First-principles data

We ran transition-state theory with Eckart tunneling on r2SCAN-D4//ωB97X-D3(BJ) on the gas-phase reaction Si(CH3)3(N(CH3)2) + Si(OH)3(Si(OH)3) → Si(CH3)3(Si(OH)3) + Si(OH)3(N(CH3)2) (second reactant: a molecular model of an oxygen vacancy, which is an Si-Si bond; surface modeled: silica) (remark: not checked against measurements; part of the path wasn't followed, so the barrier may be higher) and found that its log₁₀ of the second-order rate constant (cm³ molecule⁻¹ s⁻¹) in the infinite-pressure limit at 100 °C is -34.0, its log₁₀ of the second-order rate constant (cm³ molecule⁻¹ s⁻¹) in the infinite-pressure limit at 200 °C is -30.7, its log₁₀ of the second-order rate constant (cm³ molecule⁻¹ s⁻¹) in the infinite-pressure limit at 300 °C is -28.5 and its log₁₀ of the second-order rate constant (cm³ molecule⁻¹ s⁻¹) in the infinite-pressure limit at 400 °C is -27.0. We ran r2SCAN+rVV10 on a free-standing (101) film of 2 cation layers cut from tetragonal (P42/nmc) Hf0.5Zr0.5O2 (indexed on a 3.6 × 3.6 × 5.2 Å cell, Hf and Zr in alternate planes, bare) (remark: not checked against measurements) and found that its average bond length in cation layer 1 from the surface with the higher vacuum level is 2.166 Å and its average bond length in cation layer 2 from the surface with the higher vacuum level is 2.167 Å. When the reaction Zn(C2H5)2(g) + NH2* → NH(ZnC2H5)* + C2H6(g) (exchange with a surface group; the two bonds swap partners) at a surface Ga atom on otherwise clean (10$\bar{1}$0)-oriented GaN surface (H* on an N next to the site, 1.32 nm² cell) is calculated with r2SCAN+rVV10 (remark: not checked against measurements; a barrierless path may exist; a higher saddle may lie on the way; the saddle covers only a later part of the step), the activation energy from the start of the reaction path is 1.42 eV, the relative energy of the transition state (zero = separated reactants) is -1.67 eV and the backward barrier from the adsorbed products is 0.43 eV. We ran binary-encounter-Bethe (BEB) theory on Hartree-Fock orbitals with an ωB97M-V threshold on gaseous SnF4(SMe2) (name: (dimethyl sulfide)tetrafluorotin) (remark: not checked against measurements) and found that its σ$_{ion}$ (total, electron impact, 12 eV) is 0.129 Å², its σ$_{ion}$ (total, electron impact, 15 eV) is 0.546 Å², its σ$_{ion}$ (total, electron impact, 20 eV) is 2.58 Å², its σ$_{ion}$ (total, electron impact, 30 eV) is 7.28 Å², its σ$_{ion}$ (total, electron impact, 50 eV) is 12.1 Å² and its σ$_{ion}$ (total, electron impact, 70 eV) is 13.8 Å². When the reaction SiHCl3(g) → SiHCl2* + Cl* (dissociative adsorption) at neighbouring atoms of two dimers in one row (bare Si and bare Si) on otherwise H-terminated Si(001)-(2×1) (2.36 nm² surface cell) is calculated with transition-state theory on RPBE//r2SCAN+rVV10 (remark: r2SCAN+rVV10 missed its lab check on barriers), the lg(r/s⁻¹) per free surface site, gas → TS, 1 Torr, 400 °C is -3.1, the lg(r/s⁻¹) per free surface site, gas → TS, 1 Torr, 600 °C is -2.0, the lg(r/s⁻¹) per free surface site, gas → TS, 1 Torr, 800 °C is -1.2 and the lg(r/s⁻¹) per free surface site, gas → TS, 1 Torr, 1000 °C is -0.7. We ran rev-vdW-DF2//r2SCAN+rVV10 on the reaction O-H* + B2H6 → O-B2H5* + H2 on amorphous Al$_2$O$_3$ with 7.2 OH/nm² (1.11 nm² supercell) (remark: not checked against measurements; one patch of a glass that a learned potential made; the slab has a lower form) and found that its overall reaction energy, separated reactants to separated products (annealed surface) is -0.77 eV. When an MFM capacitor at 0 V (ferroelectric: tetragonal P4mm BaTiO$_3$ (001), both electrodes: Ir (001)) (17 cation planes thick, ending in TiO2, fcc Ir strained to fit the film, abrupt single-domain model) is calculated with HSE06 band edges on the r2SCAN+rVV10 line-up (remark: this method missed its lab check; carriers spilled into the film in r2SCAN+rVV10, so barriers and fields reflect a pinned band edge, not the interface), the Φ$_n$ (P pointing away from the interface) is 0.75 eV, the Φ$_n$ (P pointing toward the interface) is 0.05 eV, the Schottky barrier for holes Φ$_{Bp}$ (P away from the contact) is 2.56 eV and the Φ$_p$ (P pointing toward the interface) is 3.26 eV. We ran PBE0-D3(BJ)//ωB97X-D3(BJ) on the product complex for the gas-phase ligand-exchange reaction GaF$_3$ + SiH$_2$Cl$_2$ → GaClF$_2$ + SiH$_2$ClF (singlet spin state) (remark: not checked against measurements) and found that its H$_{rel}$ (298 K, separated reactants as zero) is -122.3 kJ/mol.